At the r2SCAN meta-GGA level, cleavage fracture on (11$\bar{2}$0) planes in Re (P6$_{3}$/mmc) (cut between atomic planes 1.38 Å apart) (remark: in r2SCAN the structure is unstable, or nearly so, even before it's strained) shows a traction at a rigid opening displacement of 1.4 Å of 28.0 GPa, a traction at a rigid opening displacement of 1.9 Å of 18.9 GPa, a traction at a rigid opening displacement of 2.6 Å of 9.27 GPa and a traction at a rigid opening displacement of 3.6 Å of 2.78 GPa.